Simulation summary

At the r2SCAN+rVV10 level, a vacuum-separated ZrO2 (111) slab containing 5 cation layers and constructed from the monoclinic structure (space group P21/c) (before adsorption) (remark: not checked against measurements) shows a mean bond distance from surface O to its 2 nearest-neighbor cations of 2.01 Å, a mean Bader charge qB of μ_2-O at the surface of -1.26 e, a mean bond distance from surface O to its 3 nearest-neighbor cations of 2.16 Å, a mean Bader charge qB of μ_3-O at the surface of -1.34 e, a mean bond distance from surface O to its 4 nearest-neighbor cations of 2.22 Å and a mean Bader charge qB of μ_4-O at the surface of -1.35 e.
According to r2SCAN+rVV10, a vacuum-separated Hf0.5Zr0.5O2 (010) slab containing 3 cation layers and constructed from the monoclinic structure (space group P21/c) (alternating Hf/Zr atomic layers, clean surfaces) (remark: not checked against measurements; it may have no barrier to the lower form; only metastable) has a mean bond length of oxygen with 2 cation neighbours on the face of higher vacuum level E_vac of 2.00 Å, an average net Bader charge of O with 2 cation neighbors at the face with the higher E_vac of -1.25 e, a mean bond length of oxygen with 3 cation neighbours on the face of higher vacuum level E_vac of 2.14 Å, an average net Bader charge of O with 3 cation neighbors at the face with the higher E_vac of -1.30 e, a mean bond length of oxygen with 4 cation neighbours on the face of higher vacuum level E_vac of 2.23 Å and an average net Bader charge of O with 4 cation neighbors at the face with the higher E_vac of -1.35 e.
At the r2SCAN+rVV10 level, a free-standing (001) film of 6 cation layers cut from tetragonal (P42/nmc) HfO2 (indexed on a 3.6 × 3.6 × 5.2 Å cell, with 1 H2O taken up on each face per 25 Å² cell) (remark: not checked against measurements; the film left that phase as it relaxed, and what it became depends on the search) shows a mean bond distance from surface O to its 2 nearest-neighbor cations of 2.00 Å, a mean Bader charge qB of μ_2-O at the surface of -1.24 e, a mean bond distance from surface O to its 3 nearest-neighbor cations of 2.13 Å, a mean Bader charge qB of μ_3-O at the surface of -1.35 e, a ⟨M–OH⟩ bond length for surface OH shared by 2 metal centers of 2.15 Å and an average Bader charge per surface OH group with 2 cation neighbors of -0.67 e.
According to r2SCAN+rVV10, a freestanding anatase (I41/amd) TiO2 (100) slab with 8 cation layers (2×1 supercell, 7 HF adsorbed on each surface per 72 Å² cell) (remark: not checked against measurements) has a mean bond distance from surface O to its 2 nearest-neighbor cations of 1.82 Å, a mean Bader charge qB of μ_2-O at the surface of -1.02 e, a mean bond distance from surface O to its 3 nearest-neighbor cations of 1.95 Å, a mean Bader charge qB of μ_3-O at the surface of -1.17 e, a ⟨M–OH⟩ bond length for surface OH shared by 2 metal centers of 1.96 Å and an average Bader charge per surface OH group with 2 cation neighbors of -0.55 e.
According to r2SCAN+rVV10, a free-standing (11-20) film of 6 cation layers cut from α (corundum, R-3c) Al2O3 (indexed on a 4.8 × 4.8 × 13.0 Å cell, at +2% biaxial strain, bare) (remark: not checked against measurements) has a mean bond distance from surface O to its 2 nearest-neighbor cations of 1.73 Å, a mean Bader charge qB of μ_2-O at the surface of -1.62 e, a mean bond distance from surface O to its 3 nearest-neighbor cations of 1.86 Å, a mean Bader charge qB of μ_3-O at the surface of -1.65 e, a mean bond distance from surface O to its 4 nearest-neighbor cations of 1.99 Å and a mean Bader charge qB of μ_4-O at the surface of -1.68 e.